1. TlAuS2 [P4212], temperature: 300: Boltzmann equation in PET-MAD, on a structure that the potential relaxed and DFT didn't mean lattice thermal conductivity κL at 300 K (BTE, machine learning potential) 2.26 W m-1 K-1, highest principal lattice thermal conductivity at 300 K from the Peierls–Boltzmann equation with a machine-learned force field 6.09 W m-1 K-1, smallest eigenvalue of κ_lat (ML potential, phonon BTE, T = 300 K) 0.35 W m-1 K-1, max/min LTC anisotropy at 300 K (MLIP-BTE) 17.25, mean lattice contribution to the thermal conductivity at 300 K with all elements monoisotopic (Boltzmann equation, machine-learnt potential) 2.29 W m-1 K-1, average phonon linewidth-to-frequency ratio at 300 K from the Boltzmann transport equation with a machine-learned interatomic potential 5.09 %
2. InTe [R3m], temperature: 300: Boltzmann equation in PET-MAD, on a structure that the potential relaxed and DFT didn't mean lattice thermal conductivity κL at 300 K (BTE, machine learning potential) 5.44 W m-1 K-1, highest principal lattice thermal conductivity at 300 K from the Peierls–Boltzmann equation with a machine-learned force field 7.71 W m-1 K-1, smallest eigenvalue of κ_lat (ML potential, phonon BTE, T = 300 K) 0.91 W m-1 K-1, max/min LTC anisotropy at 300 K (MLIP-BTE) 8.51, mean lattice contribution to the thermal conductivity at 300 K with all elements monoisotopic (Boltzmann equation, machine-learnt potential) 5.51 W m-1 K-1, average phonon linewidth-to-frequency ratio at 300 K from the Boltzmann transport equation with a machine-learned interatomic potential 1.13 % [measured: InTe (I4/mcm): thermal conductivity = 0.5 W/(m K) (300 K, lattice part, approximate)]